## monoclinic O₂Zr, Al_Zr-Cl_O complex, charge -1, spin 1/2, on the O site with 3 Zr at a mean 2.09 Å, about C1 symmetry, nucleus: Cl with 1 Al at 2.33 Å and 2 Zr at 2.52 to 2.53 Å, part of the defect, 2.52 Å from the atom with the most spin
PBEsol on HSE06 geometries results
remark: the isotropic part lacks core polarization; in a test radical the isotropic part was over 25% off the all-electron value
isotropic hyperfine parameter A_iso of chlorine-35: -0.64 MHz
A_aniso(³⁵Cl) (A∥ = A_iso + 2A_aniso): 0.56 MHz

## unpassivated clean GaN(101̄0) surface, reaction N2H4(g) → NH2* + NH2* (dissociative adsorption; NH2 goes to the Ga atom and NH2 to the N atom) at two bonded surface atoms (bare Ga and bare N), 1.32 nm² surface cell
RPBE//r²SCAN+rVV10 results
remark: not checked against measurements
ΔE_ads before reaction (negative if bound): -1.23 eV
energy of reaction, from isolated reactants to product: -1.18 eV

## InAlP₂ (P-4m2) with 3.12% of the P sites occupied by Te (6.8×10²⁰ cm⁻³), atomically ordered alloy, neutral dopants on a regular lattice, r2SCAN cell of the dopant-free crystal, SOC off
DFT (r2SCAN) results
remark: not checked against measurements
Ec(0.21 of Γ→Z) − E_CBM in the undoped host: 0.133 eV
change in the conduction valley energy at 0.21 of the Γ→Z path relative to the band edge due to doping: 0.021 eV
separation of the R conduction valley above the conduction band edge in the pristine host: 0.264 eV
variation with doping of Ec,R − E_CBM: 0.027 eV

## non-crystalline In–Ga–Zn oxide with [In]:[Ga]:[Zn] = 10:1:1, O atom (bonded to 3 In and 1 Zn at 1.99 to 2.18 Å), pristine, quenched model 7
LAK on r²SCAN geometries results
remark: such values missed their lab check; a learned potential made the glass
C_Q(¹⁷O): 1.49 MHz

## wurtzite AlN [P63mc], Ti on Al's site next to Zr on Al's site, charge 0, spin 1, about Cs symmetry, nucleus: Al with 4 N at 1.88 to 1.92 Å, 3.0 Å from the atom with the most spin
hybrid DFT (HSE06) results
remark: the ground state is unsure; the isotropic part lacks core polarization
smallest-magnitude principal value of the ²⁷Al hyperfine tensor: 8.34 MHz
aluminum-27 A-tensor principal value ranked second by magnitude: 8.61 MHz
largest-magnitude principal value of the ²⁷Al hyperfine tensor: 10.0 MHz

## tantalum diffusion along the Σ9 (114)[11̄0] symmetric tilt grain boundary in bcc Mo
DFT (PBEsol) results
remark: the same calculation in r2SCAN missed its lab check
Arrhenius activation energy for diffusion along [221̄], including any point-defect formation term: 3.47 eV

## lone Ir adatom on 3% biaxially compressed Al(111)
transition-state theory on r²SCAN+rVV10 results
remark: not checked against measurements; the prefactor is assumed, and may be tenfold off
Γ_hop per path in the easiest direction at 25 °C: 3e+08 s⁻¹
Γ_hop per path in the easiest direction at 100 °C: 2.8e+09 s⁻¹
Γ_hop per path in the easiest direction at 250 °C: 3.8e+10 s⁻¹
Γ_hop per path in the easiest direction at 400 °C: 1.7e+11 s⁻¹

## lone Pt adatom on 1.5% biaxially compressed Ni(111)
r²SCAN+rVV10 results
remark: this method missed its lab check on metal adatoms
Eb of the adatom relative to the free atom (negative = bound): -5.042 eV

## β-N₄Si₃, Ge_Si-P_Si complex, charge 0, spin 1/2, about C1 symmetry, nucleus: Si with 4 N at 1.66 to 1.74 Å, 2.99 Å from the atom with the most spin
hybrid DFT (HSE06) results
remark: this charge is never the stable one
site spin magnetisation (Voronoi-cell integration): 0.027 electrons
PAW-sphere s spin population of the atom: 0.004 electrons
local p-channel spin population (PAW-sphere projection): 0.009 electrons
d-orbital spin population in the atom's PAW sphere: 0.007 electrons

## substitutional N on the Si sublattice with added H, close to the interface of SiO₂ on Si(001) (model 3), within non-crystalline SiO₂, 0.8 Å from interface no. 1
hybrid DFT (HSE06) results
remark: one site in one model; one charge is only metastable; this method missed its lab check
thermodynamic charge-state transition energy (0/-1) from the top of the silicon valence band: 1.35 eV

## α-Al₂O₃(0001), hydroxylated, 15.3 bridging OH groups/nm², reaction O-AlEt2* + H2O2 → O-AlEt(OEt)* + H2O (oxidant's insertion; following O-H* + AlEt3 → O-AlEt2* + C2H6; the grafted Al is bonded to one O and one OH of the surface), 1.37 nm² surface cell
rev-vdW-DF2//r²SCAN+rVV10 results
remark: not checked against measurements
energy barrier measured from the adsorbed state: 0.32 eV
ETS − E(separated reactants): -0.50 eV
reverse barrier from the adsorbed products: 4.28 eV
overall energy barrier including desorption (largest rise from any state to a later one): 0.46 eV

## the reaction ScCp2Cl* → ScCpCl* + (Cp)* on Al/Sc-terminated Al3Sc(111) precovered with 15.3 Al per nm², 2.03 nm² cell
harmonic transition-state theory on RPBE//rev-vdW-DF2 results
remark: the surface itself rearranges; the layer rearranges into a higher form than its reference, and a lower one may exist; only an estimate, as no saddle converged; may be too fast, as any rise to the separated fragments isn't counted; DFT didn't follow the whole path
log10(kf/s⁻¹) at 200 °C: -1.2
log10(kf/s⁻¹) at 300 °C: 1.3
log10(kf/s⁻¹) at 400 °C: 3.0
log10 of the reactive sticking probability at 300 °C: -12.5